First-principles data

* monoclinic AuSnSb in C2, monoclinic: PBEsol computed band gap 0.00 eV
* Rb2PbCl4 in C2/m: HSE06 computed band gap 4.33 eV
* Hf2Ti2In2AlGa in Pmm2: MS-B86bl density of states within about 0.4 eV of the Fermi level 0.707 states/eV per atom
* CsInZnF6 in P312: r²SCAN formation energy -2.80 eV per atom
* cubic carbon diselenide (CSe2) in Pa-3, cubic: GLLB-SC hole mass (harmonic mean over directions) 1.260 m_e
* tetragonal FeNi4Zn2Sn in P4/mmm, tetragonal, in the FeIr4Zn2Sn lattice: HSE06 density of states within about 0.2 eV of the Fermi level 0.313 states/eV per atom, spin polarisation near the Fermi level -18.77 %, largest spin moment on one atom 3.367 μB
* rhombohedral SnSi8C in R3m, rhombohedral, -1.6% axial strain in the [11-20] direction: HSEsol volume 18.9 Å³ per atom
* orthorhombic TaCo6Ti5 in Cmmm, orthorhombic: vdW-DF density of states within about 0.4 eV of the Fermi level 1.174 states/eV per atom, spin polarisation near the Fermi level 16.44 %, largest spin moment on one atom 0.969 μB
* orthorhombic SnPb2TeO4Br2 in Amm2, orthorhombic, (100) biaxial strain, ε = +2.4%: PBEsol hole mass (harmonic mean over directions) 1.056 m_e, energy relative to the unstrained cell 6.445 meV/atom, mean in-plane stress, positive in tension 2.074 GPa
* tetragonal Ta5Co4Mo in P4/mmm, tetragonal: EAM (force field) volume 14.8 Å³ per atom
* Ni2AgS4 in P2/m, at 3 GPa: PET-OMAD-S (machine-learned potential) volume 15.9 Å³ per atom
* orthorhombic WPd7Pt in Imm2, orthorhombic: PBEsol volume 14.6 Å³ per atom